First-principles data

With DD-RSH-CAM, we obtain for Au_Y in C-type Y2O3 (Wyckoff position 24d, coordinated by 6 O at an average distance of 2.28 Å) (remark: this charge state isn't settled) a r_min(Au–O), charge state q = -2 of 2.03 Å and an off-center displacement of Au (charge state -2) of 1.16 Å.